crystal  space group  theory  remark  ΔH_mix relative to CdHg4Se2Te3 (R3m) and CdHg4S2Te3 (R3m) [meV/atom]
CdHg4SeSTe3  Pm  r²SCAN  -  -0.348
Cd2Hg8Se3STe6  Pm  HSE  doubtful: it includes the strain energy of another functional's geometry  0.701
Cd2Hg8SeS3Te6  Pm  r²SCAN  -  -0.151